Mg3Ru3Ga2B (P-62m); r2SCAN meta-GGA; volume 13.9 Å³ per atom
monoclinic C₁₀H₁₆MnO₉S (#4); r²SCAN+rVV10; S quadrupolar coupling magnitude 42.7 MHz; highest zero-field quadrupole resonance frequency of the S nuclei 22.8 MHz
Ag5PdF8 (I-4); r2SCAN meta-GGA; N_V (300 K) 3.3e+20 cm^-3; E(VB) − E(VB−1) in the spin channel of the valence-band maximum 0.28 eV; absolute energy difference between the majority- and minority-spin VBMs 0.17 eV
monoclinic Zn₂Si₂As₃P (#5); HSE06 hybrid DFT; calculated E_g (direct) 1.79 eV; calculated band gap in the presence of spin-orbit coupling 1.74 eV
orthorhombic Sc₂ZrCoCu₂Al₃ (#38); r2SCAN meta-GGA; Cu–Al nearest-neighbor distance 2.51 angstrom; Co–Al nearest-neighbor distance 2.53 angstrom; Zr–Co nearest-neighbor distance 2.62 angstrom; Sc–Co nearest-neighbor distance 2.66 angstrom
tetragonal SrYB₁₂ (#123); r2SCAN meta-GGA; elastic modulus c11 468 GPa; elastic modulus c12 18.5 GPa; elastic modulus c13 16.9 GPa; elastic modulus c33 466 GPa; elastic modulus c44 62.1 GPa; elastic modulus c66 64.2 GPa
Cd3ZnO4 (Cmmm); r2SCAN meta-GGA; electron effective mass m* 0.18 mₑ
trigonal CsRb₂Br₃ (#164); r²SCAN with spin–orbit coupling; SOC-induced valence-band spin splitting 0.00 meV; valence-band spin-splitting coefficient α 0.00 eV Å; CB spin splitting 0.00 meV; conduction-band spin-splitting coefficient α 0.00 eV Å
hexagonal SrO (#194); r2SCAN meta-GGA; hull distance 37 meV/atom; crystal binding energy relative to isolated atoms 5.26 eV atom⁻¹; crystal density 5.03 g/cc; vs measured: SrO (Fm-3m): cohesive energy = 5.19 eV per atom; SrO (cubic, Fm-3m): density = 5.1 g/cm³ (298 K)
monoclinic Sr₂CdCl₆ (#14); r2SCAN meta-GGA; r2SCAN gap without SOC 5.01 eV
tetragonal TiMoPt₂ (#123); r2SCAN meta-GGA; free-carrier plasma energy without interband screening 5.64 eV; lowest of the three principal unscreened plasma energies 5.35 eV; lowest plasmon energy ħω_pl 12.81 eV; α_s (opaque sample) 37 %; daylight transmittance of a 10 nm film 13 %; hyperbolic spectral bandwidth Δ(ħω) 0.00 eV
PbC4O4 (I41/amd); r2SCAN meta-GGA; elastic modulus c11 84.7 GPa; elastic modulus c12 21.7 GPa; elastic modulus c13 34.7 GPa; elastic modulus c33 205 GPa; elastic modulus c44 2.5 GPa; elastic modulus c66 1.7 GPa